Simulation summary

Task: estimate the PBEsol result for ScTi3Bi2P2 (scandium titanium bismuth phosphide) (P3m1).
Answer: formation energy -0.90 eV atom⁻¹

Q: What does r2SCAN give for TaGe2 (P4/nmm)?
A: The formation energy is -0.13 eV atom⁻¹.

Task: estimate the optB88-vdW result for intermetallic Ca2Au5Al2 (P4/mmm) (remark: doubtful: it includes the strain energy of another functional's geometry).
Answer: formation energy -0.66 eV atom⁻¹

Q: What does PET-MAD-S 1.6 (machine-learned potential) give for Nb2MoAu2 (I4/mmm)?
A: The formation energy is -0.17 eV atom⁻¹.

Task: estimate the RPA@r²SCAN result for intermetallic TiTaNb2W4 (C2/m).
Answer: formation energy -0.01 eV atom⁻¹

Task: estimate the PBEsol result for InGaCdO4 (indium gallium cadmium oxide) (R3m).
Answer: formation energy -1.55 eV atom⁻¹

Q: What does SCAN give for ScZrNO2 (Imma)?
A: The formation energy is -2.89 eV atom⁻¹.

Task: estimate the LDA result for SrPbF6 (strontium hexafluoroplumbate) (R-3).
Answer: formation energy -2.93 eV atom⁻¹

Task: estimate the GAM result for ordered Hf0.5Ti0.5Te2 (P2/m) (remark: doubtful: it includes the strain energy of another functional's geometry).
Answer: formation energy -0.28 eV atom⁻¹

Task: estimate the PET-OMAD-S (machine-learned potential) result for Sr10N4SeS3 (P1).
Answer: formation energy -1.26 eV atom⁻¹

Q: What does MACE-MPA-0 (machine-learned potential) give for NbSe (niobium monoselenide) (P-6m2)?
A: The formation energy is -0.68 eV atom⁻¹.

Q: What does r2SCAN give for RbSO4F (P-1) (remark: doubtful: it includes the strain energy of another functional's geometry)?
A: The formation energy is -1.45 eV atom⁻¹.